With r²SCAN+rVV10//rev-vdW-DF2, we obtain for the cyclo[CH(SiI)CHCHCHCH](ad) → C5H5(ad) + SiI(ad) step on the Si termination of hexagonal MoSi2(10-11) (remark: not checked against measurements) a reaction energy (each species adsorbed separately) of 0.49 eV.

Calculations on the dissociation of Ru(C6H6)(chd)* into Ru(C6H6)* and chd* on Ru(10-15) (chd: 1,3-cyclohexadiene) with RPBE//rev-vdW-DF2 (remark: this method puts whole depositions too far uphill) yield a reaction energy (each species adsorbed separately) of -2.54 eV.